Computed values

With DFT (r2SCAN), we obtain for TiTaCu in P4/nmm, no. 129 a density of 10.46 g/cm^3, an energy above the convex hull of competing phases of 37 meV per atom, a cohesion energy of 5.57 eV atom⁻¹ and a density of states at the Fermi level of 0.89 per eV per atom.